Computed values

LaK3Br6 in R-3, strontium replacing potassium (Sr_K) (site 1 of 2), 1 in 12
functional: r²SCAN+rVV10
remark: doubtful: the moment doesn't fit the electron count, so bands are partly filled on this k-mesh
total spin magnetic moment of the cell: 0.773 Bohr magnetons
largest local spin magnetic moment μ_spin: 0.193 Bohr magnetons

SnHgNa2Se4 in I-4, silver replacing mercury (Ag_Hg), 1 in 4
functional: r2SCAN meta-GGA
total spin magnetic moment of the cell: 1 Bohr magnetons
largest local spin magnetic moment μ_spin: 0.202 Bohr magnetons

AlCr2ScS6 in R3, cadmium replacing aluminum (Cd_Al), 1 in 4
functional: r2SCAN meta-GGA
total spin magnetic moment of the cell: 23 Bohr magnetons
largest local spin magnetic moment μ_spin: 2.883 Bohr magnetons

double perovskite NbCoSr2O6 in Fm-3m, chlorine replacing oxygen (Cl_O), 1 in 24
functional: DFT (PBEsol)
remark: doubtful: the moment doesn't fit the electron count, so bands are partly filled on this k-mesh
total spin magnetic moment of the cell: 3.442 Bohr magnetons
largest local spin magnetic moment μ_spin: 2.623 Bohr magnetons

Fe2BaB2O7 in R32, sulfur replacing oxygen (S_O) (2-fold site), 1 in 28
functional: r²SCAN+rVV10
remark: not the ground state
total spin magnetic moment of the cell: 40 Bohr magnetons
largest local spin magnetic moment μ_spin: 3.866 Bohr magnetons

In2BaS2Se2 in Cccm, nitrogen replacing sulfur (N_S), 1 in 8
functional: r²SCAN+D3(BJ)-ATM
total spin magnetic moment of the cell: 1 Bohr magnetons
largest local spin magnetic moment μ_spin: 0.763 Bohr magnetons

Ba3NiN2O in P4/mmm, S substituting for N, 1 in 8
functional: r²SCAN+rVV10
total spin magnetic moment of the cell: 7 Bohr magnetons
largest local spin magnetic moment μ_spin: 1.081 Bohr magnetons

Y2CsF7 in Cmmm, oxygen replacing fluorine (O_F) (site 2 of 3), 1 in 21
functional: DFT (PBEsol)
total spin magnetic moment of the cell: 1 Bohr magnetons
largest local spin magnetic moment μ_spin: 0.866 Bohr magnetons

ordered AlAs0.2Sb0.8 in I-4, neutral missing aluminum atom (v_Al) (next to 4 Sb), 40-atom cell
functional: r2SCAN meta-GGA
remark: doubtful: the moment doesn't fit the electron count, so bands are partly filled on this k-mesh
total spin magnetic moment of the cell: 0.750 Bohr magnetons
largest local spin magnetic moment μ_spin: 0.072 Bohr magnetons

tantalum pentoxide (Ta2O5) in Cmmm, palladium replacing tantalum (Pd_Ta), 25% Pd
functional: MS2
total spin magnetic moment of the cell: 1 Bohr magnetons
largest local spin magnetic moment μ_spin: 0.283 Bohr magnetons

U2SiGeO8 in I-4, N substituting for O (next to 1 Ge), 6.25% N
functional: AK13
total spin magnetic moment of the cell: 6.998 Bohr magnetons
largest local spin magnetic moment μ_spin: 1.938 Bohr magnetons

CrMgRbF6 in P312, manganese replacing chromium (Mn_Cr), 1 in 6
functional: r2SCAN meta-GGA
total spin magnetic moment of the cell: 19 Bohr magnetons
largest local spin magnetic moment μ_spin: 3.421 Bohr magnetons

Sn5Ge7 in P3m1, neutral missing germanium atom (v_Ge) (site 2 of 7), 36-atom cell
functional: DFT (PBEsol)
remark: doubtful
total spin magnetic moment of the cell: 0.188 Bohr magnetons
largest local spin magnetic moment μ_spin: 0.018 Bohr magnetons

InTl2ScBr6 in R3, sulfur replacing bromine (S_Br) (site 2 of 2), 1 in 18
functional: DFT-LDA
total spin magnetic moment of the cell: 0.999 Bohr magnetons
largest local spin magnetic moment μ_spin: 0.439 Bohr magnetons

Ca3PBr3 in Pm-3m, copper replacing calcium (Cu_Ca), 16.7% Cu
functional: r2SCAN meta-GGA
total spin magnetic moment of the cell: 1 Bohr magnetons
largest local spin magnetic moment μ_spin: 0.259 Bohr magnetons

ordered InTe0.375Se0.5S0.125 in P3m1, neutral missing indium atom (v_In) (site 4 of 8), 48-atom cell
functional: HSE06+D3(BJ)
remark: doubtful
total spin magnetic moment of the cell: 1 Bohr magnetons

ordered In0.875Ga0.125Te0.25Se0.75 in P3m1, neutral antisite gallium on the selenium sublattice (Ga_Se) (site 6 of 6), 48-atom cell
functional: GAM
total spin magnetic moment of the cell: 0.998 Bohr magnetons
largest local spin magnetic moment μ_spin: 0.152 Bohr magnetons

ordered In1.5Ga0.5O3 in R-3, zinc replacing gallium (Zn_Ga) (site 2 of 2), 1 in 4
functional: DFT-LDA
total spin magnetic moment of the cell: 1 Bohr magnetons
largest local spin magnetic moment μ_spin: 0.111 Bohr magnetons

delafossite silver gallium oxide in R-3m, ruthenium replacing gallium (Ru_Ga), 1 in 7
functional: vdW-DF-cx
total spin magnetic moment of the cell: 1.074 Bohr magnetons
largest local spin magnetic moment μ_spin: 0.850 Bohr magnetons

Ga2In5P7 in R3m, ruthenium replacing gallium (Ru_Ga) (site 2 of 2), 1 in 6
functional: BLYP
total spin magnetic moment of the cell: 0.985 Bohr magnetons
largest local spin magnetic moment μ_spin: 0.473 Bohr magnetons

MnPd12Au3 in P4/mmm, neutral Pd vacancy (site 2 of 5), 32-atom cell
functional: DFT (PBEsol)
remark: doubtful
total spin magnetic moment of the cell: 9.841 Bohr magnetons

wurtzite magnesium selenide, chromium replacing magnesium (Cr_Mg), 1 in 24
functional: DFT (PBEsol)
total spin magnetic moment of the cell: 4 Bohr magnetons
largest local spin magnetic moment μ_spin: 3.444 Bohr magnetons

IrO2 in P42/mnm, Cu substituting for Ir, 1 in 16
functional: HSE03
remark: doubtful: the run may have ended in a false, metastable or unconverged electronic or spin state
total spin magnetic moment of the cell: 2.403 Bohr magnetons

AlIrRuZr in F-43m, cobalt replacing ruthenium (Co_Ru), 1 in 8
functional: r2SCAN meta-GGA
total spin magnetic moment of the cell: 1.071 Bohr magnetons
largest local spin magnetic moment μ_spin: 1.429 Bohr magnetons

NiAl5Ca4O13 in P1, far pair
functional: mTASK
total spin magnetic moment of the cell: 6 Bohr magnetons
largest local spin magnetic moment μ_spin: 2.106 Bohr magnetons

Ga4Al4NP7 in P1, Pb substituting for Ga (site 3 of 4), 1 in 8
functional: DFT (PBEsol)
remark: doubtful: it relaxed to a cell whose proportions differ from the given one's by over 8%
total spin magnetic moment of the cell: 0.556 Bohr magnetons
largest local spin magnetic moment μ_spin: 0.104 Bohr magnetons

MgSeO4 in I-4, As substituting for O, 1 in 16
functional: DFT-LDA
total spin magnetic moment of the cell: 1 Bohr magnetons
largest local spin magnetic moment μ_spin: 0.356 Bohr magnetons

iron tetraboride (FeB4) in P6_3/mmc, aluminum replacing boron (Al_B) (7-fold site), 1 in 32
functional: r2SCAN meta-GGA
remark: doubtful
total spin magnetic moment of the cell: 10.27 Bohr magnetons
largest local spin magnetic moment μ_spin: 1.981 Bohr magnetons

tetragonal perovskite strontium hafnate, lutetium replacing hafnium (Lu_Hf), 1 in 6
functional: r²SCAN+rVV10
total spin magnetic moment of the cell: 0.980 Bohr magnetons
largest local spin magnetic moment μ_spin: 0.200 Bohr magnetons

SnCdKCs in Amm2, neutral missing potassium atom (v_K), 32-atom cell
functional: DFT (PBEsol)
remark: doubtful: the moment doesn't fit the electron count, so bands are partly filled on this k-mesh
total spin magnetic moment of the cell: 0.794 Bohr magnetons
largest local spin magnetic moment μ_spin: 0.058 Bohr magnetons

Ba3MgFe2O9 in P-3m1, neutral O vacancy (next to 2 Fe), 30-atom cell
functional: r2SCAN meta-GGA
total spin magnetic moment of the cell: 0.000 Bohr magnetons
largest local spin magnetic moment μ_spin: 2.993 Bohr magnetons

AlGaInAs3 in C2, neutral antisite gallium on the arsenic sublattice (Ga_As) (next to 2 Al, 1 Ga and 1 In), 36-atom cell
functional: PBEsol+D3(BJ)
remark: doubtful: the moment doesn't fit the electron count, so bands are partly filled on this k-mesh
total spin magnetic moment of the cell: 0.667 Bohr magnetons
largest local spin magnetic moment μ_spin: 0.070 Bohr magnetons